Simulation summary

Formula	Space group	Case	Theory	Remark	Result	experiment
Cu₂NaK₃As₂	Pm, #6	neutral arsenic self-interstitial (Asᵢ), 32-atom cell	r²SCAN+D3(BJ)-ATM	-	calculated width of the largest electronic gap close to EF 0.676 eV; calculated E_LUMO − E_HOMO 0.000 eV	-
ZnGa2GeO6	P-3m1	neutral Ge-on-Ga antisite, 40-atom cell	r2SCAN meta-GGA	-	mean radial shift ⟨Δr⟩ of the defect's first neighbours (negative if inward) -0.057 Å; largest displacement magnitude among host-lattice atoms 0.099 Å	-
Mo₃B₂	P4/mbm, #127	molybdenum-site gallium (GaMo) (6-fold site), 1 in 18	GGA-PBEsol	-	electronic DOS in a window of about ±0.4 eV centered on the Fermi energy 0.496 states/eV per atom	-
MgTi2Ir2	-	(101) film, about 11 Å thick (on the ordered crystal's own axes), with Rh for the outermost Ir	optPBE-vdW	-	electronic DOS in a window of about ±0.2 eV centered on the Fermi energy 0.775 states/eV per atom	-
CuZr₃P	Cmcm, #63	-	HSE06 hybrid DFT	-	ΔHf -0.68 eV atom⁻¹	-
Pd₂BaP₄(100) surface	I4/mmm, #139	6.8 Å film	rVV10	-	surface formation energy 0.68 J/m2	-
InAuCa(100) surface	Pnma, #62	3.6 Å film	WC	doubtful	electronic DOS in a window of about ±0.2 eV centered on the Fermi energy 0.510 states/eV per atom	-
Pb₃O₄	Pbam, #55	-	DSH	-	calculated width of the largest electronic gap close to EF 2.547 eV; calculated E_LUMO − E_HOMO 2.547 eV	Pb3O4 (red lead, P42/mbc): band gap 2.14 eV
Ag₂CaBaTeSF₂	Imm2, #44	-	r2SCAN meta-GGA	-	ΔHf -2.15 eV atom⁻¹	-
La₂CaSbN	P4/mmm, #123	neutral nitrogen vacancy defect (VN), 40-atom cell	r2SCAN meta-GGA	-	electronic DOS in a window of about ±0.4 eV centered on the Fermi energy 0.699 states/eV per atom	-
PdIr₄Sc₅(110) surface	P4/mmm, #123	6.7 Å film	BEEF-vdW	-	electronic DOS in a window of about ±0.2 eV centered on the Fermi energy 0.600 states/eV per atom	-
Ta2Nb2Mn	I4/mmm	(001) surface, 8.1 Å film	PET-OMat-S (machine-learned potential)	-	surface formation energy 2.35 J/m2	-
Al₂CuTi(112̄0) surface	R3̄m, #166	4.2 Å film	GGA-PBEsol	-	electronic DOS in a window of about ±0.2 eV centered on the Fermi energy 0.903 states/eV per atom	-
KBC₄N₄	I4₁/a, #88	neutral carbon vacancy defect (VC), 40-atom cell	HSE06 hybrid DFT	-	calculated width of the largest electronic gap close to EF 5.264 eV; calculated E_LUMO − E_HOMO 5.264 eV; net spin magnetization integrated over the cell 2 Bohr magnetons; maximum atom-resolved spin moment 1.171 Bohr magnetons	-
Sr3Al2SnGe	Imm2	-	MVS	-	electronic DOS in a window of about ±0.4 eV centered on the Fermi energy 0.248 states/eV per atom	-
Rb4OBr2	I4/mmm	(100) surface, 8.1 Å film	r2SCAN meta-GGA	-	valence band maximum below the vacuum level 2.16 eV	-
NiAl5	P-3m1	-	MEAM (force field)	-	lowest optical phonon frequency at Γ (imaginary shown as negative) 76.52 1/cm	-
Sn₃Cu₂Au	P3̄m1, #164	neutral oxygen interstitial (Oᵢ), 36-atom cell, from the pure elements	HSE06 hybrid DFT	doubtful: it includes the strain energy of another functional's geometry	energy of formation -0.27 eV	-
Al₂CdS₃Se	P1, #1	-	r²SCAN+D4	-	calculated width of the largest electronic gap close to EF 3.036 eV; calculated E_LUMO − E_HOMO 3.036 eV	-
Au₆SrSi(101̄0) surface	R3̄m, #166	9.7 Å film	HSEsol	doubtful: it includes the strain energy of another functional's geometry	surface formation energy 0.62 J/m2	-
K2CdSnS4	I-42m	(100) surface, 15.4 Å film	HSE06 hybrid DFT	-	calculated Eg (direct) 3.364 eV	-
CoIrNb	P6₃/mmc, #194	-	DFT-LDA	-	electronic DOS in a window of about ±0.2 eV centered on the Fermi energy 0.800 states/eV per atom; Hill shear modulus 131.6 GPa; Young's modulus (Voigt–Reuss–Hill average) 346.3 GPa; elastic constant C11 520.7 GPa; elastic constant C12 260.4 GPa; elastic constant C13 172.3 GPa	-
Cu₇LaO₁₂	Im3̄, #204	neutral copper vacancy defect (VCu) (6-fold site), 40-atom cell, from the pure elements	r2SCAN meta-GGA	-	energy of formation 4.03 eV	-
Al₂MgO₄ spinel	Fd3̄m, #227	magnesium-site yttrium (YMg), 1 in 8	r2SCAN meta-GGA	doubtful	net spin magnetization integrated over the cell 0.120 Bohr magnetons; maximum atom-resolved spin moment 0.005 Bohr magnetons	-